Crystal  System  Theory  Remark  Result
H transfer from adsorbed Hacac to the Ir(111) surface to form adsorbed acetylacetonate  Hacac: acetylacetone (enol), acac: acetylacetonate  rev-vdW-DF2  this method missed its lab check  activation energy (E$_{a}$) relative to the adsorbed reactant state 0.50 eV; transition-state energy relative to the gas-phase reactant -1.00 eV
one yttrium atom on an unsupported, defect-free monolayer of GaS  -  rev-vdW-DF2 on r²SCAN+rVV10 geometries  the same calculation in r2SCAN+rVV10 missed its lab check  transition-state energy for penetration relative to the free atom -1.27 eV
a free-standing (001) film of 6 cation layers cut from monoclinic (P21/c) HfO2  2×1 cell, bare, doped with 1 Ti for Hf per 53 Å² cell, dopants in the second cation layer  r²SCAN+rVV10  not checked against measurements  solution energy E$_{sol}$ referenced to rutile-phase TiO$_{2}$ and monoclinic HfO$_{2}$ 0.133 eV per Ti; E$_{vac}$ offset change vs. undoped film (dopant-side face − far face) 0.00 eV
gaseous SiMe2Et  name: ethyldimethylsilicon  binary-encounter-Bethe (BEB) theory on Hartree-Fock orbitals with an ωB97M-V threshold  not checked against measurements  electron-impact TICS at 8 eV 0.213 Å²; electron-impact TICS at 10 eV 0.641 Å²; electron-impact TICS at 12 eV 1.11 Å²; electron-impact TICS at 15 eV 2.35 Å²; electron-impact TICS at 20 eV 5.84 Å²; electron-impact TICS at 30 eV 10.7 Å²
amorphous Al$_{3}$O$_{3}$N with one added In atom  charge state q = +2, electron chemical potential at midgap, average over the cells' most stable sites  HSE06 on r²SCAN geometries  not checked against measurements; a learned potential made the glass  solution energy referenced to the isolated In atom -0.16 eV
AlMe3 adsorbed on fluorinated monoclinic HfO2(-111), with 18.3 F per nm²  coverage 0.76 per nm², reacted: split into AlCH3 (on F) and C2H6 (unbound), 2 Al-C bonds opened and 1 C-C bond formed  r²SCAN+rVV10  not checked against measurements; counts from the monomer, though the vapour can be largely dimers; the surface is metastable, as it has a lower form; other products may be lower  reactive adsorption energy relative to the gas-phase molecule (negative = exothermic) -1.42 eV
gas-phase dissociation SnMeF3⁻ → SnMeF2 + F⁻  -  ωB97M-V//ωB97X-D3(BJ)  not checked against measurements  dissociation energy D_0 2.87 eV
clean a-InGaZnO$_{4}$ slab  C atom (bonded to 3 H and C; C-C 1.53 Å; 0.3 Å below the adsorbate-free surface's top heavy atom) of intact adsorbed GaEt3, surface coverage 0.86 nm⁻²  HSE06 ΔSCF on r²SCAN+rVV10 geometries  not checked against measurements; one small patch, and a learned potential made the glass; partly dissociated, with a bond stretched by over 18%; at best metastable, as a reacted form is lower  ΔBE(C 1s) vs. C bonded to 3 H and C in GaEt3(g) 0.01 eV
adsorbed Si atom on Hf/Si-terminated HfSi(001) (FeB type)  most stable bulk-truncated termination  PBEsol + transition-state theory with r²SCAN vibrations  the same calculation in r2SCAN missed its lab check on pure metals' adatoms; this ideal face wouldn't be stable in equilibrium  lg D$_{defect}$ (D in cm²/s, 300 °C, along [010]) -13.2
gaseous SbBr  name: antimony monobromide  ωB97X-D3(BJ)  -  charge on the Sb atom from Hirshfeld population analysis (HPA) 0.16 e; charge on the Br atom from Hirshfeld population analysis (HPA) -0.16 e; integrated spin density on the Sb atom (Hirshfeld partitioning) 1.82; integrated spin density on the Br atom (Hirshfeld partitioning) 0.18
α-quartz silicon dioxide  Fe$_{\mathrm{Si}}$ defect, charge -2, spin 2, about C2 symmetry, nucleus: O with 2 Si at 1.61 to 1.65 Å, 4.35 Å from the atom with the most spin, mean of 2 alike  PBEsol on HSE06 geometries  -  ¹⁷O hyperfine coupling (A$_{xx}$ + A$_{yy}$ + A$_{zz}$)/3 -0.48 MHz; oxygen-17 anisotropic hyperfine constant b, defined by A∥ = a + 2b -0.22 MHz; ¹⁷O quadrupole coupling constant -4.63 MHz; atomic spin population (Voronoi partitioning) 0.004 electrons
zb-GaN with 12.5% of the cations replaced by Mg and 4.17% of the N sites left vacant for charge compensation  zero pressure, one Ga$_{42}$Mg$_{6}$N$_{46}$ SQS  PBEsol  not checked against measurements  relative energy with respect to the wurtzite phase 27.8 meV per formula unit
amorphous In-Ga oxide (In:Ga = 3:1)  O atom (bonded to 2 In and 1 Ga; 3.56 Å from the defect) at an O vacancy holding one H (charge +1; as H on metal; the missing O was bonded to 4 In; nearest metals In at 2.1 Å, In at 2.2 Å, In at 2.3 Å, In at 3.0 Å and Ga at 3.3 Å)  LAK on r²SCAN geometries  such values missed their lab check; a learned potential made the glass  ¹⁷O C_Q 4.27 MHz
Cl:Si$_{0.5}$Ge$_{0.5}$(100)-2×1 with one terminal Cl on each of the two atoms of every dimer  one impact of a neutral 50 eV Ar atom, incident along the normal, aimed at a point 0.1 Å from the middle of the widest gap between the top atoms, on a line that passes 1.85 Å from Ge 1.2 Å below the top and 0.23 Å from Ge 2.5 Å below the top, slab at 0 K, depths below the host's highest atom, negative above it  r²SCAN molecular dynamics  one trajectory, not a mean  rise in potential energy 26.1 fs into the simulation 1.16 eV; rise in potential energy 30.4 fs into the simulation 3.66 eV; rise in potential energy 41.2 fs into the simulation 34.23 eV; rise in potential energy 88.1 fs into the simulation 25.84 eV; rise in potential energy 156.6 fs into the simulation 18.38 eV; rise in potential energy 201.6 fs into the simulation 14.36 eV
Ge–Ge bond cleavage in the SiGe cluster model Ge(GeH$_{3}$)(SiH$_{3}$)(OH)-GeH$_{3}$ by F⁻ in aqueous solution  with 3 extra water molecules treated explicitly, 1 mol L⁻¹ etchant, direct pathway involving no adduct  PBE0-D3(BJ)/SMD//B3LYP-D4  this method missed its lab check  relative Gibbs energy of the pre-reactive complex (25 °C, separated reactants as zero) 24.3 kJ/mol; Gibbs free energy change from the separated reactants to the bond-cleaved intermediate bearing a new group on the central atom at 25 °C 118.8 kJ/mol; ΔG‡(TS2, H transfer) measured from the separated reactants at 25 °C 131.5 kJ/mol; Gibbs energy ΔG of the post-reactive complex relative to the reactants at infinite separation (25 °C) 68.1 kJ/mol
Mo(110) surface with a 1/2 ML (2×1) oxygen overlayer in threefold sites  I atom (bonded to Hf, and to 3 Mo of the surface) of intact adsorbed HfI4, surface coverage 0.89 nm⁻²  PBEsol ΔSCF on r²SCAN+rVV10 geometries  not checked against measurements  I 3d5/2 binding energy plus the adsorbate-free surface's work function minus the 3d5/2 binding energy of I bonded to Hf in gaseous HfI$_{4}$ -1.30 eV